First-principles data

According to HISS, a hydrogen interstitial defect (Hᵢ) in orthorhombic HfO₂ (Pca2₁, no. 29) (spin magnetic moments of 0 and 1 μB in charge states +1 and 0, respectively) (remark: one charge is never the lowest (negative U); this method missed its lab check) has a trap level Et − Ev (+/0) of 6.27 eV and a trap depth Ec − Et (+/0) of 0.70 eV.
At the HISS level, a complex of a carbon vacancy and a chlorine-for-carbon substitution (V_C–Cl_C) in 4H-SiC (C(k) and C(k) sites, total magnetization 0 μ_B (q = +3) and 1 μ_B (q = +2), metastable structure at q = +3) (remark: this method missed its lab check) shows a trap level Et − Ev (3+/2+) of 1.28 eV and a trap depth Ec − Et (3+/2+) of 2.40 eV.